Simulation summary

Nowotny–Juza ZnLiP, -2% (001) biaxial strain | DFT-PBE | directional harmonic mean hole mass ⟨1/mh*⟩⁻¹: 0.223 mₑ